First-principles data

| compound | symmetry | system | theory | result |
|---|---|---|---|---|
| Hf2MoPd | Fm-3m | - | DFT (LDA) | density of states within about 0.2 eV of the Fermi level 0.388 states/eV per atom; mean Fermi velocity 4.883 10⁵ m/s; shear modulus (Hill average) 80.04 GPa; Young's modulus (Hill average) 210.6 GPa; elastic constant C11 303.8 GPa; elastic constant C12 133.5 GPa |
| Ta4Nb3 | P6/mmm | (0001) in-plane biaxial strain of -3.6% | r2SCAN-L | density of states within about 0.2 eV of the Fermi level 0.825 states/eV per atom; energy relative to the unstrained cell 54.10 meV/atom; mean in-plane stress, positive in tension -14.30 GPa |